Calculated properties

crystal & symmetry & case & method & remark & result & measured \\
\hline
MgGeO₃ & #12 & - & PBE & doubtful & hole effective mass (harmonic mean over directions) 7.601 m0 & - \\
KBaTiNbO₆ & #216 & - & PBEsol & doubtful & hole effective mass (harmonic mean over directions) 1.324 m0 & - \\
t-HfO₂ & - & -1.2% (100) biaxial strain & GLLB-SC & doubtful & hole effective mass (harmonic mean over directions) 1.230 m0 & - \\
ZnWO₄ & #13 & +1% (001) biaxial strain & PBE & doubtful & hole effective mass (harmonic mean over directions) 2.401 m0 & - \\
SnGeS2 & Pm & - & r²SCAN & - & hole effective mass (harmonic mean over directions) 0.222 m0 & - \\
HfSnS₄ & #164 & uniaxial strain ε = +0.8% along [112̄0] & rev-vdW-DF2 & - & hole effective mass (harmonic mean over directions) 0.779 m0; strain energy Es 0.498 meV per atom; applied uniaxial stress (σ > 0 for tension) 0.963 GPa & - \\
open-framework Si (Si24) & - & +3% (100) biaxial strain, out-of-plane dimension fixed & PBEsol & - & hole effective mass (harmonic mean over directions) 0.293 m0; strain energy Es 23.89 meV per atom; average in-plane stress (σxx + σyy)/2 (tensile > 0) 5.548 GPa & unstrained Si (diamond, Fd-3m): hole mass 0.5 m_e (298 K) \\
ordered Ge₀.₅Si₀.₅O₂ & #65 & under 6 GPa pressure & PBE & - & hole effective mass (harmonic mean over directions) 1.298 m0 & - \\
Al₅BN₆ & #156 & under 7.5 GPa pressure & r²SCAN & - & hole effective mass (harmonic mean over directions) 0.850 m0 & - \\
Cu₂InGaO₄ & #164 & -2% (101̄0) biaxial strain & PBE & doubtful & hole effective mass (harmonic mean over directions) 2.598 m0 & - \\
Mg₅ZnO₆ & #12 & +1.5% (010) biaxial strain, out-of-plane dimension fixed & revPBE+D3(BJ) & doubtful & hole effective mass (harmonic mean over directions) 1.632 m0 & - \\
SnSi₅C₆ & #8 & -2.4% (001) biaxial strain & GFN1-xTB (tight binding) & - & hole effective mass (harmonic mean over directions) 1.256 m0; strain energy Es 16.70 meV per atom; average in-plane stress (σxx + σyy)/2 (tensile > 0) -9.840 GPa & - \\